Simulation summary

CsCdTlCl6 in P312, (11-20) surface, 6.8 Å film / MACE-MPA-0 (machine-learned potential) / surface energy per unit area 0.07 J/m2
YScIn2N4(100) surface in I-4m2, t_film = 11.8 Å / r2SCAN / surface energy per unit area 1.00 J/m2
Co8Pt3(100) surface in C2/m, t_film = 11.7 Å / MEAM (force field) / surface energy per unit area 2.25 J/m2
TaNb6 in I4/mmm, (100) surface, 6.5 Å film / HISS (remark: doubtful: it includes the strain energy of another functional's geometry) / surface energy per unit area 2.71 J/m2